DFT results

Within HSE06, BeAl2SiN4 in Pc is found to have an ω of the strongest Raman line (ω > 50 cm⁻¹, HSE06) of 619 cm-1, a HSE06-calculated scattering efficiency S of the strongest Raman band above 50 cm⁻¹ of 13.4 10⁻⁹ per cm and steradian, a sum of HSE06 scattering efficiencies of all Raman peaks above 50 cm⁻¹ excluding longitudinal optical phonons of 124.8 10⁻⁹ per cm and steradian, an area of the most intense Raman band as a percentage of the total spectral area (HSE06) of 11 % and a frequency of the highest optical mode at Γ calculated with the HSE06 hybrid functional, neglecting LO–TO splitting of 919 cm-1.
Within HSE06, yttrium orthoaluminate perovskite (remark: with a line 76% as strong at 290 cm⁻¹) is found to have an ω of the strongest Raman line (ω > 50 cm⁻¹, HSE06) of 347 cm-1.